Calculated properties

| compound | case | method | d$_{min}$(N–Ru), adsorbate N to surface Ru [angstrom] | N–H bond length in the adsorbate [angstrom] |
|---|---|---|---|---|
| NH2 adsorbed on Ru(0001) precovered with 2.9 tmm per nm² | 1.02 nm² cell, tmm: trimethylenemethane | rev-vdW-DF2 | 2.12 | 1.03 |